compound; case; method; remark; net charge of the most stable defect state at E_F − E_V = 0 in bixbyite In2O3 [e]; ground-state defect charge q for ε_F at the conduction-band minimum of In2O3 (bixbyite) [e]
In-site Al complexed with added H near the boundary between amorphous Al2O3 and the (001) face of bixbyite In2O3; site in bixbyite In2O3, depth 6.6 Å, origin at interface 1; HSE06; "one site in one model; shallow levels aren't counted; its depth differs with its charge"; 3; 1